Simulation summary

formula, symmetry, theory, result
Ba2InO3Cl, P4/nmm, r2SCAN, hole mass (in the ab plane) 0.63 m_e
C4H10CaN8O6, P-1, r²SCAN+rVV10, hole mass (at 16° from the normal to the ac plane) 3.7 m_e; hole mass (at 6° from a) 5.2 m_e
Rb2Ag4S3, C2/m, r2SCAN, hole mass (along b) 0.18 m_e; hole mass (along c) 1.3 m_e; hole mass (normal to the bc plane) 9.6 m_e
Cs2LiVF6, C2/m, r²SCAN+U, hole mass (along c) 6.8 m_e
Sr2GaGeN, P21/m, r2SCAN, hole mass (along b) 0.082 m_e; hole mass (at 5° from c) 1.0 m_e; hole mass (at 5° from the normal to the bc plane) 2.6 m_e
CuC10O2N2H8S2, P-1, r²SCAN+rVV10, hole mass (at 9° from the normal to the bc plane) 2.7 m_e; hole mass (at 11° from c) 14 m_e; hole mass (at 10° from the normal to the ac plane) 23 m_e
CsRb2CrO4, I-42m, r²SCAN+U, hole mass (in the ab plane) 12 m_e; hole mass (along c) 7.0 m_e
Bi2InNbO7, Imma, r2SCAN, hole mass (along a) 1.7 m_e; hole mass (along b) 2.5 m_e; hole mass (along c) 12 m_e
WO(P2O7), Pnma, r2SCAN, hole mass (along b) 3.1 m_e
Mn5TiO12, C2/m, r²SCAN+U+rVV10, hole mass (along b) 3.6 m_e; hole mass (along a) 3.6 m_e; hole mass (normal to the ab plane) 6.5 m_e
Y6FeSi2S14, P3, r2SCAN, hole mass (along c) 32 m_e
K4Tl3ScO8, R-3m, r2SCAN, hole mass (in the ab plane) 1.6 m_e; hole mass (along c) 4.1 m_e
NaTlPbCl6, P-31c, r²SCAN+rVV10, hole mass (in the ab plane) 5.4 m_e; hole mass (along c) 9.6 m_e
Cu9Ti2O6(B2O5)2(BO3)2, P-1, r2SCAN, hole mass (at 15° from b) 48 m_e
C8H9ClN4O, P-1, r²SCAN+rVV10, hole mass (at 12° from [011]) 4.3 m_e; hole mass (along [01−1]) 8.6 m_e; hole mass (at 7° from the normal to the bc plane) 34 m_e
Sm2Te3, Pnma, r²SCAN+rVV10, hole mass (along c) 0.37 m_e; hole mass (along a) 0.56 m_e; hole mass (along b) 1.6 m_e
KNa4CuO2Se, P4/mmm, r2SCAN, hole mass (in the ab plane) 12 m_e; hole mass (along c) 4.2 m_e
NaGaMo2O8, C2/c, r2SCAN, hole mass (along b) 6.0 m_e; hole mass (at 17° from the normal to the bc plane) 8.0 m_e; hole mass (at 17° from c) 12 m_e
Fe2VS4, Cm, r2SCAN, hole mass (at 4° from c) 1.7 m_e; hole mass (at 4° from the normal to the bc plane) 1.9 m_e; hole mass (along b) 2.7 m_e
Ba2Ge5N8, Pmn21, r2SCAN, hole mass (along a) 0.54 m_e; hole mass (along b) 25 m_e; hole mass (along c) 44 m_e
C18H13Cl2NO3, P-1, r²SCAN+rVV10, hole mass (at 5° from [110]) 8.6 m_e; hole mass (at 6° from the normal to the ab plane) 30 m_e
CuGeO3, P-1, r2SCAN, hole mass (at 11° from [01−1]) 12 m_e; hole mass (at 17° from [1−1−1]) 18 m_e; hole mass (at 14° from a) 41 m_e
TlYSe2, R-3m, r²SCAN+rVV10, hole mass (in the ab plane) 0.44 m_e; hole mass (along c) 0.17 m_e
K6AgBr5, C2/m, r²SCAN+rVV10, hole mass (at 2° from [101]) 6.5 m_e; hole mass (at 2° from [10−1]) 10 m_e; hole mass (along b) 11 m_e